Calculated properties

Task: estimate the r2SCAN meta-GGA result for Sc5RhGa4(110) [P4/mmm] (slab thickness = 4.7 Å).
Answer: mean nearest-neighbour distance 2.789 Å, slab thickness d between the centres of the outermost atoms 2.746 Å and shortest interatomic distance 2.593 Å

Task: estimate the HSE06 hybrid DFT result for As replacing Sb (AsSb) in Na2AuSb [Cmcm] (1-in-8 replacement) (remark: doubtful: it includes the strain energy of another functional's geometry).
Answer: substitution energy -0.06 eV

Q: What does DFT (PBEsol) give for the (111) surface of Ca2Rh6B [Fm-3m] (14.0 Å film)?
A: The surface energy per unit area is 1.68 J m-2.

Task: estimate the r2SCAN meta-GGA result for Sc6HfTi3N8 [Cm].
Answer: average volume per atom 12.1 Å^3/atom

Task: estimate the PET-OMAD-S (machine-learned potential) result for a neutral Cu-on-Al antisite defect (CuAl) in Rh2CuAl [P4/mmm] (pure-element reservoirs, 32-atom supercell).
Answer: E_f 2.74 eV

Q: What does SOGGA give for MgZrSb(100) [P4/nmm] (slab thickness = 10.8 Å)?
A: The mean density of states in a window of roughly ±0.2 eV centred on E_F is 0.512 states/eV per atom.

Task: estimate the BEEF-vdW result for Ti4N5 [I4/m].
Answer: mean density of states in a window of roughly ±0.2 eV centred on E_F 0.246 states/eV per atom

Task: estimate the PET-OMAD-S (machine-learned potential) result for VHf2TaC4 [R-3m].
Answer: modulus of rigidity (Hill average) 181.3 GPa, E_Hill 443.5 GPa, elastic stiffness c11 494.9 GPa, elastic stiffness c12 139.5 GPa, elastic stiffness c13 165.1 GPa and elastic stiffness c33 473.9 GPa

Task: estimate the DFT (PBEsol) result for the (110) surface of RuNi4 [I4/m] (7.9 Å film).
Answer: surface energy per unit area 2.81 J m-2

Task: estimate the HSE06 hybrid DFT result for Sr2Na4SeS3 [Cm].
Answer: computed electronic band gap 3.79 eV

Task: estimate the DFT (PBEsol) result for MgSn2(110) [C2/m] (slab thickness = 6.1 Å).
Answer: surface energy per unit area 0.44 J m-2

Q: What does DFT-LDA give for HfTi2C(100) [Cmmm] (slab thickness = 4.6 Å)?
A: The mean density of states in a window of roughly ±0.2 eV centred on E_F is 1.372 states/eV per atom.

Q: What does HSEsol give for a (0001) film of Ge3N4 (about 8 Å thick, with P for the outermost N)?
A: The computed electronic band gap is 2.10 eV.

Q: What does HISS give for a neutral Cs interstitial in CsC2O2 [C2/m] (40-atom cell)?
A: The computed largest energy gap near the Fermi level is 2.358 eV, the computed energy gap between occupied and unoccupied states is 1.313 eV, the total magnetization of the cell is 1 Bohr magnetons and the highest spin moment of any atom is 0.065 Bohr magnetons.

Q: What does r2SCAN+SOC give for Ir replacing Ru (IrRu) in La2RuCo3 [P63/mmc] (1-in-6 replacement)?
A: The substitution energy is -0.99 eV.

Task: estimate the DFT-LDA result for a neutral Se vacancy (VSe) (site 1 of 2) in CsRbLi2Se2 [P4mm] (pure-element reservoirs, 48-atom supercell) (remark: doubtful: it includes the strain energy of another functional's geometry).
Answer: E_f 4.30 eV

Q: What does DFT (PBEsol) give for NaBi2NbO6(010) [P21/c] (slab thickness = 12.1 Å)?
A: The surface energy per unit area is 0.54 J m-2.

Task: estimate the DFT-LDA result for a sheet of AsSeCl [P63mc] (3 layers) (remark: doubtful).
Answer: work function 6.75 eV

Task: estimate the HSE06 hybrid DFT result for Mn2IrAl(110) [F-43m] (slab thickness = 4.1 Å) (remark: doubtful).
Answer: work function 4.02 eV

Q: What does PET-OMat-S (machine-learned potential) give for Sc2Mn2FeCo3C2 [Fmmm]?
A: The E_f is -0.25 eV per atom.

Q: What does r2SCAN+SOC give for Zr2AgAl2(100) [P4/mbm] (slab thickness = 6.6 Å)?
A: The work function is 3.76 eV.

Task: estimate the HSE06 hybrid DFT result for CaCo2SiGe [I4mm].
Answer: mean density of states in a window of roughly ±0.4 eV centred on E_F 0.230 states/eV per atom, modulus of rigidity (Hill average) 85.87 GPa, E_Hill 205.3 GPa, elastic stiffness c11 254.3 GPa, elastic stiffness c12 53.56 GPa and elastic stiffness c13 62.29 GPa

Task: estimate the DFT-LDA result for Ta replacing Os (TaOs) in Li2OsCl6 [R-3] (1-in-4 replacement) (remark: doubtful: it includes the strain energy of another functional's geometry).
Answer: substitution energy -4.90 eV

Task: estimate the r2SCAN meta-GGA result for Sr4Ag(010) [Fdd2] (slab thickness = 7.5 Å) (remark: doubtful: it includes the strain energy of another functional's geometry).
Answer: surface energy per unit area 0.47 J m-2